DFT results

heavily doped ZnSe (F-43m) with 1.56% substitution of Se by N ([N] = 3.4×10²⁰ cm⁻³), periodic dopants in charge state q = 0, undoped lattice parameters from r2SCAN, w/o SOC / TASK on r2SCAN geometries (remark: not checked against measurements) / dopant scattering potential for holes (rms matrix element times cell volume, between states 0.48 Å⁻¹ apart and 0.13 eV from the band edge): 18 eV Å³
InAlP2 (P-4m2) with C on 3.12% of the P sites (6.8×10²⁰ cm⁻³), ordered alloy, periodic array of neutral dopants, at the undoped r2SCAN lattice, no spin-orbit coupling / HSE06 on r2SCAN geometries (remark: not checked against measurements) / dopant scattering potential for holes (rms matrix element times cell volume, between states 0.55 Å⁻¹ apart and 0.19 eV from the band edge): 31 eV Å³